Computed values

compound & case & theory & remark & result \\
\hline
free-standing (111) slab of polar orthorhombic (Pca21) Hf0.5Zr0.5O2 with 5 cation layers & polar axis c, Hf and Zr in alternate planes, with 5 H2O taken up on each face per 45 Å² cell & r2SCAN+rVV10 & not checked against measurements; some molecules are loosely bound and turn easily; sensitive to the arrangement of H & ΔE_vac (P+ surface minus P− surface) -2.61 eV; Δ(E_vac − E_VBM) relative to the bare film (bulk VBM, mean of the two faces) -1.41 eV \\
unsupported (011) thin film of polar orthorhombic HfO2 (space group Pmn21) with a thickness of 5 metal-atom layers & indexed on a 3.4 × 5.1 × 3.8 Å cell, with 2 H2O taken up on each face per 43 Å² cell, faces named by its polarization as cut & PBEsol on r2SCAN+rVV10 geometries & not checked against measurements; the film left that phase as it relaxed, and what it became depends on the search; sensitive to the arrangement of H & ΔE_vac (P+ surface minus P− surface) 0.39 eV \\
free-standing (011) slab of polar orthorhombic (Pca21) ZrO2 with 4 cation layers & polar axis c, with 1 × (OH⁻ added on the positive face and H⁺ added on the negative face) per 38 Å² cell & HSE06 on r2SCAN+rVV10 geometries & not checked against measurements; sensitive to the arrangement of H & ΔE_vac (P+ surface minus P− surface) 1.18 eV \\